First-principles data

HSE06-D3(BJ)//r2SCAN+rVV10 gives the reaction O-Zr(C5H5)(OH)2* + H2O → O-Zr(OH)3* + CpH (co-reactant's ligand exchange; following O-H* + ZrCp(NMe2)3 → O-Zr(C5H5)(NMe2)2* + HNMe2 and then O-Zr(C5H5)(NMe2)2* + H2O → O-Zr(C5H5)(NMe2)(OH)* + HNMe2 and then O-Zr(C5H5)(NMe2)(OH)* + H2O → O-Zr(C5H5)(OH)2* + HNMe2; the grafted Zr is bonded to one O of the surface) on SiO2(101) (α-cristobalite, 4.9 single silanols/nm²) (1.63 nm² cell) (remark: not checked against measurements) an energy of adsorption of the unreacted species (exothermic taken as negative) of -0.70 eV, a ΔE from infinitely separated reactants to infinitely separated products of 0.45 eV, a reaction energy ΔE at the best site sampled, with reactants and products at infinite separation of 0.35 eV, a ΔE_rxn from separated reactants to products still adsorbed on the surface of -0.10 eV and an energy of desorption of the volatile reaction product of 0.55 eV.